First-principles data

PET-MAD-S 1.6 (machine-learned potential) predicts that ordered AlP0.5Sb0.5 (Pmc2_1, #26) (at a pressure of 4 GPa) has a lattice thermal conductivity at 300 K, averaged over x, y and z of 28.52 W/m-K and an isotopically pure lattice thermal conductivity κ_pure at 300 K, averaged over x, y and z of 28.95 W/m-K.
PET-MAD-S 1.6 (machine-learned potential) gives zircon-type ScPO4 a lattice thermal conductivity at 300 K, averaged over x, y and z of 15.02 W/m-K, a phonon thermal conductivity κ_ph in the plane normal to c at 300 K of 12.14 W/m-K, a κ_L,c(300 K) of 20.79 W/m-K and an isotopically pure lattice thermal conductivity κ_pure at 300 K, averaged over x, y and z of 15.05 W/m-K.
PET-OMAD-S (machine-learned potential) predicts that Mg2CdSe3 (Cmc2_1, #36) has a lattice thermal conductivity at 300 K, averaged over x, y and z of 3.913 W/m-K and an isotopically pure lattice thermal conductivity κ_pure at 300 K, averaged over x, y and z of 4.018 W/m-K.
PET-OMat-S+D3(BJ) (machine-learned potential) gives Al3PAsSb (C222_1, #20) (at a pressure of 3 GPa) a lattice thermal conductivity at 300 K, averaged over x, y and z of 24.11 W/m-K and an isotopically pure lattice thermal conductivity κ_pure at 300 K, averaged over x, y and z of 24.39 W/m-K.
PET-MAD-S 1.6 (machine-learned potential) gives Ga2AlN3 (P3m1, #156) (-1.5% axial strain in the [0001] direction) a lattice thermal conductivity at 300 K, averaged over x, y and z of 144.0 W/m-K, a phonon thermal conductivity κ_ph in the plane normal to c at 300 K of 158.6 W/m-K, a κ_L,c(300 K) of 114.9 W/m-K and an isotopically pure lattice thermal conductivity κ_pure at 300 K, averaged over x, y and z of 162.0 W/m-K.
PET-OMat-S+D3(BJ) (machine-learned potential) gives Cd3Se2Te (I-4m2, #119) a lattice thermal conductivity at 300 K, averaged over x, y and z of 3.474 W/m-K, a phonon thermal conductivity κ_ph in the plane normal to c at 300 K of 3.887 W/m-K and an isotopically pure lattice thermal conductivity κ_pure at 300 K, averaged over x, y and z of 3.519 W/m-K.
DFT (PBEsol) predicts that ordered Mg0.5Zn0.5O (Cmmm, #65) (at a pressure of 1.5 GPa) has a lattice thermal conductivity at 300 K, averaged over x, y and z of 25.84 W/m-K and an isotopically pure lattice thermal conductivity κ_pure at 300 K, averaged over x, y and z of 27.44 W/m-K.
PET-OMat-S (machine-learned potential) gives HfZrSi2O8 (I-4, #82) (+1.2% (001) biaxial strain) a lattice thermal conductivity at 300 K, averaged over x, y and z of 9.703 W/m-K, a phonon thermal conductivity κ_ph in the plane normal to c at 300 K of 11.29 W/m-K, a κ_L,c(300 K) of 6.535 W/m-K and an isotopically pure lattice thermal conductivity κ_pure at 300 K, averaged over x, y and z of 9.785 W/m-K.